Simulation summary

CuAu-ordered Ga0.5Al0.5N, electrons in the conduction band by HSE06+SOC → thermopower at 900 K for a doping level of 1e+18 cm⁻³ -492 uV/K, thermopower at 900 K for a doping level of 1e+19 cm⁻³ -300 uV/K, thermopower at 900 K for a doping level of 1e+20 cm⁻³ -149 uV/K